First-principles data

With r2SCAN, we obtain for rhombohedral Ni₃Bi₂S₂ (R-3m) a ΔH_f of -0.26 eV atom⁻¹.
Calculations on CaMn₂O₄ marokite with r2SCAN+U yield a ΔH_f of -2.47 eV atom⁻¹.
Calculations on orthorhombic Li₂HgO₂ (Amm2) with r2SCAN yield a density of 6.57 g/cc, a decomposition energy (negative if stable) of 104 meV per atom and a cohesive energy per atom of 3.23 eV atom⁻¹.
Calculations on tetragonal Ti(PO₄)Cl (P4/nmm) with r2SCAN+rVV10 yield a bulk modulus of 47 GPa.